* (110)-oriented TiMnRh₂ surface (P4/mmm), 6.5 Å thick film: PBEsol+SOC work function Φ 4.63 eV
* BaCaZn, slab cut parallel to the (110) plane, ca. 11 Å thick: GGA-PBEsol work function Φ 2.64 eV
* (100)-oriented SrScSb surface (P4/nmm), 9.0 Å thick film: GGA-PBEsol work function Φ 3.24 eV
* (101̄0)-oriented Fe surface (P6/mmm), 4.5 Å thick film: GGA-PBEsol work function Φ 4.30 eV; vs experiment: Fe (α, Im-3m): work function = 4.5 eV (thermionic)
* (100)-oriented ZrPd₆Au₂ surface (C2/m), 8.4 Å thick film: HSE work function Φ 4.69 eV
* (101)-oriented Mn₃Co₇ surface (P4/mmm), 9.6 Å thick film: r²SCAN (remark: not the ground state; doubtful) work function Φ 4.32 eV
* (110)-oriented Sc₂CoIn surface (P4/mmm), 6.7 Å thick film: r²SCAN work function Φ 4.03 eV
* Zr3Al2 (P42/mnm), (100) surface, 3.8 Å film: vdW-DF2 work function Φ 4.11 eV
* Y3Te2S2 (C2/m), (001) surface, 21.5 Å film: HSEsol work function Φ 4.12 eV
* (001)-oriented Ta₅Ru₆Cu surface (Immm), 6.6 Å thick film: r²SCAN+D3(BJ)+SOC work function Φ 4.88 eV
* (100)-oriented Sc₅SbSe₅ surface (C2/m), 11.5 Å thick film: r²SCAN+SOC work function Φ 3.79 eV
* (001)-oriented NbMn₄P₂ surface (P4₂/mnm), 7.2 Å thick film: r²SCAN work function Φ 4.44 eV
* (110)-oriented AgSn surface (I4/m), 15.0 Å thick film: DFT-LDA work function Φ 4.42 eV
* Fe₂Co₃, slab cut parallel to the (0001) plane, ~8 Å slab cut parallel to {111} of the cubic parent structure, with Pd occupying the outermost Co sites: DFT-LDA work function Φ 4.77 eV
* Ti₃WRu₂, slab cut parallel to the (110) plane, about 9 Å thick, with iridium in place of the outermost ruthenium: GGA-PBEsol work function Φ 4.60 eV
* (001)-oriented HfTiGe surface (I4/mmm), 22.1 Å thick film: DFT-LDA work function Φ 3.64 eV